formula	symmetry	case	experimental value	functional	remark	work function [eV]
Ta₂V₃CN₄	#139	(110) slab, 4.2 Å film	-	DFT (PBE)	-	3.02
elemental chromium	#229	(001) slab, 7.0 Å film	Cr (Im-3m): work function = 4.58 eV (zero-temperature intercept of linear fit in T)	DFT (PBEsol)	doubtful	3.76
titanium digermanide	#71	(010) slab, 5.3 Å film	-	DFT (PBE)	-	4.04
Nb₂WRuN₃	#44	(100) slab, 4.2 Å film	-	DFT (PBEsol)	-	3.62
fcc nickel	-	(111) slab, 8.0 Å film	work function = 5.24 eV (single crystal, (111) face, recommended from several methods)	DFT (PBEsol)	-	5.22
FeCoPd2	Pmmm	(110) surface, 8.8 Å film	-	DFT-LDA	-	5.26
ZrPtGe₂	#31	(100) slab, 8.2 Å film	-	DFT (PBEsol)	-	4.18
ZrSeTe	P3m1	sheet, 2 layers	-	BLYP	doubtful	4.63
MgAlB4	Immm	(100) surface, 6.1 Å film	-	r2SCAN meta-GGA	-	4.66
Fe2PtNi	Pmmm	(110) surface, 4.2 Å film	-	DFT (PBEsol)	-	4.99
CoTi	-	(110)-cut slab, about 12 Å thick, with Al for the outermost Ti	-	DFT (PBEsol)	-	4.81
CuNiSeTe	R3m	(11-20) surface, 5.5 Å film	-	BLYP	-	3.95
hexagonal trisodium antimonide	#194	(10-10) slab, 9.2 Å film	-	DFT (PBEsol)	-	3.14
B20 RuGe	-	(001) slab, 4.8 Å film	-	LAK	-	4.58
MgZr2TiBi2	Immm	(100) surface, 6.3 Å film	-	DFT (PBEsol)	-	3.83
YCBr	-	sheet	-	rSCAN	-	4.61
WP2	C2/m	(100) surface, 14.9 Å film	-	DFT (PBE)	-	4.65
FeCoNi	#44	(010) slab, 3.5 Å film	-	DFT (PBE)	-	4.20
PdNi₂	#164	(11-20) slab, 4.0 Å film	-	vdW-DF-cx	-	4.36
B2 ScAg	-	(110) slab, 14.6 Å film	-	DFT-LDA	-	3.87
ε-iron monosilicide	#198	(001) slab, 8.8 Å film	-	DFT (PBE)	doubtful	4.55
hexagonal close-packed elemental lead	-	(0001) slab, 17.5 Å film	Pb (phase not stated): work function = 4.25 eV (polycrystal or average over low-index faces)	DFT (PBEsol)	-	3.85
TiNbO₄	#65	(010) slab, 6.8 Å film	-	DFT (PBE)	-	4.18
Cu2TlTe2	I4/mmm	(100) surface, 3.9 Å film	-	DFT (PBEsol)	-	4.96
InSbTe₃	#160	2D sheet, 3 layers	-	DFT-LDA	doubtful	5.32
MnAu2	I4/mmm	(110) surface, 7.1 Å film	-	DFT (PBEsol)	-	4.82
PdRu₃	#221	(111) slab, 4.4 Å film	-	DFT (PBE)	-	5.13
VMoN₂	#164	(10-10) slab, 9.6 Å film	-	r2SCAN meta-GGA	-	4.31
elemental potassium	#229	(110) slab, 7.5 Å film	work function = 2.39 eV (single crystal, (110) face)	DFT (PBE)	-	2.41
GeSe2	-	Al substituting for Ge in a sheet, 25% Al	-	DFT-LDA	-	5.04
W₂Ta	#164	(10-10) slab, 7.9 Å film	-	DFT (PBEsol)	-	4.37
CoPtNiAl3	C2/m	(110) surface, 4.9 Å film	-	DFT (PBE)	-	4.59